## MoO2(acac)2 adsorbed on Mo(321) precovered with 5.4 CH3 per nm², 1.67 nm² cell, acac: acetylacetonate
rev-vdW-DF2 results
remark: the layer rearranges into a higher form than its reference, and a lower one may exist; the search may have missed a lower arrangement of the layer
net Bader charge on the adsorbate: -3.36 e
work function change on adsorption: -0.12 eV
highest harmonic wavenumber of the adsorbate: 3097 cm-1

## amorphous multicomponent oxide with In, Ga and Zn cations in a mole ratio of 1:4:1, O atom (bonded to 3 Ga; 3.02 Å from the defect) at interstitial H (charge -1; as a hydroxyl; nearest metals Ga at 2.3 Å, Zn at 2.6 Å, Ga at 2.6 Å, In at 2.8 Å and Zn at 2.9 Å)
HSE06 on r2SCAN geometries results
remark: such values missed their lab check; a learned potential made the glass; metals trap two of the electrons, and in HSE06 such forms are almost never as stable as charge +1; includes a lasting rearrangement of the glass
quadrupole coupling C_Q of ¹⁷O: 5.81 MHz

## single Br atom on suspended graphene containing a double vacancy, at the landing position
HSE06-D3(BJ) on r2SCAN+rVV10 geometries results
remark: the spin state depends on the k-mesh
net spin moment: 1 μB

## cubic aluminum phosphide, B atom occupying a P lattice site (B(P)), neutral charge state, spin magnetic moment 2 μ_B
PBEsol results
remark: rough, as its electronic state depends on the k-points
distance from B to Al (the nearest Al): 2.14 Å
stretching force constant between B and Al (the nearest Al): 7.0 eV/Å²
distance from B to Al (the 2nd nearest Al): 2.15 Å
stretching force constant between B and Al (the 2nd nearest Al): 4.9 eV/Å²
distance from B to Al (the 3rd to 4th nearest Al): 2.19 Å
stretching force constant between B and Al (the 3rd to 4th nearest Al): 4.1 eV/Å²